r2SCAN+rVV10 run on a single Ru adatom on Ag(110) (remark: the adatom is metastable, as it's lower once it enters or rearranges the surface) finished: minimum adatom–Ag distance in the ground-state adsorption geometry = 2.66 Å, perpendicular height over the clean surface's highest atom, in the most favorable site = 1.16 Å, net Bader charge at the lowest-energy adsorption site = 0.12 e, absolute Hirshfeld spin moment of the adatom at its most stable site = 2.61 μB